HSE06@PBE predicts that the GeSiO<sub>4</sub>(010) surface (space group Cmmm, no. 65) (6.1-Å-thick slab) has a calculated band gap of 4.51 eV.

DFT-PBEsol gives the (110) surface of CuZr2 (space group C2/m) (12.0 Å film) a work function of 3.45 eV.

PET-OMat-S (machine-learned potential) gives the HfMoP<sub>2</sub>(010) surface (space group Imm2, no. 44) (3.4-Å-thick slab) a surface energy of 1.87 J/m².

PET-OMat-S+D3(BJ) (machine-learned potential) predicts that the neutral point defect V<sub>Li</sub> in rhombohedral lithium niobate (space group R3c, no. 161) (40-atom supercell, referenced to the pure elements) has a formation energy of 4.67 eV.

PET-OMat-S (machine-learned potential) gives a free-standing 2D crystal of HfZrSn<sub>2</sub>N<sub>4</sub>Cl<sub>4</sub> an energy of mixing from ZrSnN2Cl2 and HfSnN2Cl2 as such sheets of 0.296 meV/atom.

DFT-PBE predicts that the neutral point defect H<sub>i</sub> in titanium nitride (32-site supercell) has a largest shift of a host atom of 0.179 Å.

HSE06@PBE predicts that the BiInS<sub>3</sub>(010) surface (space group P2<sub>1</sub>/m, no. 11) (3.9-Å-thick slab) has an ionization energy of 6.47 eV.

DFT-PBEsol gives RbKAl2H8 (space group Cmmm) a lattice constant a of 7.086 Å, a lattice constant b of 7.119 Å, a lattice constant c of 5.592 Å, a density of 2.197 g/cm³, a mean distance to the nearest neighbour of 1.897 Å and a mean distance from Al to its 6 nearest neighbours of 1.759 Å.

DFT-PBE predicts that the (311) surface of cubic SrF2 (space group Fm-3m) (10.6 Å film) has an electron affinity of 1.56 eV.

DFT-PBEsol predicts that Pb3ZrTi2O9 (space group Pm) has a mean distance from Ti to its 5 nearest neighbours of 1.941 Å.

PET-OMat-S (machine-learned potential) gives the Ir<sub>2</sub>Co<sub>3</sub>(001) surface (space group Immm, no. 71) (6.5-Å-thick slab) a surface energy of 2.57 J/m².

DFT (LDA) gives the neutral point defect V<sub>As</sub> in Ga<sub>2</sub>AlP<sub>2</sub>As (space group P3m1, no. 156) (24-site supercell) (remark: doubtful) a net spin moment of the cell of 0.485 μB and a largest spin moment on one atom of 0.051 μB.

DFT (r2SCAN) predicts that the xenotime yttrium phosphate(110) surface (7.3-Å-thick slab) has a surface energy of 1.07 J/m².

DFT (LDA) predicts that the neutral point defect C<sub>i</sub> in NbMoC<sub>2</sub> (space group P-3m1, no. 164) (36-atom supercell, referenced to the pure elements) (remark: doubtful: it includes the strain energy of another functional's geometry) has a formation energy of 1.16 eV.

DFT (r2SCAN) predicts that a (001) film of CdIn2 (about 8 Å thick ({111} on the underlying cubic axes), with Sn for the outermost In) (remark: doubtful: the k-mesh, or the interpolation on it, may be too coarse) has a density of states within about 0.2 eV of the Fermi level of 0.757 states/eV per atom.

B3LYP gives the MoPb<sub>2</sub>(0001) surface (space group P6<sub>2</sub>22, no. 180) (12.6-Å-thick slab) a calculated band gap of 0.00 eV.